At the PBEsol level, Sc2S3 in Fddd (+1.6% uniaxial strain along [001]) shows a volume per atom of 21 Å³/atom.
According to GAM, TaRu4Ge3 in I4/mmm has a volume per atom of 14 Å³/atom.
At the r2SCAN level, Sr2Cu2BiSb in P-4m2 shows a volume per atom of 27 Å³/atom.
According to rev-vdW-DF2, Al3TeSe2 in C2/m has a volume per atom of 27 Å³/atom.